Computed values

Crystal  Space group  System  Method  Remark  Result
amorphous oxide of In and Ga in the atomic ratio 2:1  -  defect-free, melt-quenched sample 6  r²SCAN ΔSCF  such values missed their lab check; a learned potential made the glass  change in the average core-level separation E$_{b}$(O 1s) − E$_{b}$(In 3d) compared with the In$_{2}$O$_{3}$ crystal -0.05 eV; offset of the mean oxygen 1s minus gallium 2p binding-energy difference from the crystalline beta-Ga$_{2}$O$_{3}$ value -0.43 eV
Si2N2O  Cmc21  O on N's site, net spin 0 μB at charge +1 and 1 μB at charge 0  DD-r²SCAN  one charge is never the lowest (negative U); from an extrapolated curve; such values missed their lab check  ΔE$_{rel}$ at q = 0, initial geometry q = +1 3.31 eV
amorphous In-Zn oxide (In:Zn = 5:1)  -  O atom (bonded to 4 In; 3.70 Å from the defect) at an O vacancy holding two H (charge 0; as two H on metals; the missing O was bonded to 3 In; nearest metals In at 2.0 Å, In at 2.1 Å, In at 2.2 Å, In at 3.3 Å and Zn at 3.3 Å)  DFT-r2SCAN  such values missed their lab check; a learned potential made the glass  C_Q (e²qQ/h) of ¹⁷O 2.05 MHz; electric-field-gradient (EFG) asymmetry η 0.47
tetragonal strontium titanium trioxide  I4/mcm  Tc$_{Ti}$ center, charge +1, spin 1, about C1 symmetry, nucleus: Ti with 6 O at 1.89 to 2.01 Å, 3.91 Å from the atom with the most spin  r²SCAN on HSE06 geometries  some of the distortion may be the host's own  ∫(ρ↑ − ρ↓) dV over the atom's Voronoi cell 0.024 electrons